{"compound": "bare m-HfO2(001) surface", "system": "F atom (bonded to 2 Hf of the surface) of reacted BF3 (split into BF2 (on Hf and O) and F (on Hf)), θ = 0.95 nm⁻²", "method": "r2SCAN on r2SCAN+rVV10 geometries", "remark": "the surface is metastable, as it has a lower form; other products may be lower", "Bader charge of F (ground state) [e]": -0.74, "Bader charge of F (with the core hole, counting its charge) [e]": 0.00, "adsorbate's gain of Bader electrons with the core hole (which overstates the charge transfer)": 0.24}
{"compound": "wurtzite Al0.67Sc0.33N(0001) film sandwiched between Ti-terminated TiN(111) electrodes under short-circuit conditions", "system": "8 cation planes thick, ordered alloy with zigzag chains of the rarer cation, rock-salt TiN strained to fit the film, single domain, with Al in place of the metal of the electrode's first plane at its top interface, at the top electrode", "method": "r2SCAN+rVV10", "remark": "this method missed its lab check; the electrode is strained by up to 5.6%; an interface reacted; includes any change in the interface's bonding", "change in the electron barrier on polarization switching (pointing away from the electrode minus toward it) [eV]": -1.07, "effective screening length [Å]": -0.041}
{"compound": "1st intermediate of aq. Sn-O cleavage by H3PO4 (Sn(OH)3-OSn(OH)3, cluster model for SnO2)", "system": "no further explicit waters, etchant at 1 mol/L, a path on which the metal first binds the new group; at this point: with the bond whole and a new group other than water on the metal", "method": "B3LYP-D4/C-PCM", "Sn-O distance (bond to the leaving group) [Å]": 1.971}
{"compound": "Ta atom inserted into amorphous Ni50Ta50", "system": "seeded in the largest open-volume sites and relaxed, site-averaged", "method": "r2SCAN", "remark": "a learned potential made the glass", "Bader charge of Ta (at rest) [e]": 0.64, "Bader volume of Ta (at rest) [Å³]": 15.5, "magnetic moment of Ta (at rest) [μB]": 0, "distance from Ta to its nearest atom (at rest) [Å]": 2.46}